Simulation summary

Within ωB97M-V//PBE0-D3(BJ), the gas-phase reaction Hf(MeCp)2Me(OMe) + H2O → Hf(MeCp)2(OH)(OMe) + CH4 (remark: not checked against measurements; the barrier from the reactants' complex may be much higher) is found to have a ΔH^‡ at 298 K for one step, referenced to isolated reactants of 52.4 kJ/mol, a Δ‡G (one step, 298 K, 1 bar, from separated reactants) of 103 kJ/mol, a Δ‡G (one step, 500 K, 1 bar, from separated reactants) of 137 kJ/mol and a Δ‡G (one step, 700 K, 1 bar, from separated reactants) of 169 kJ/mol.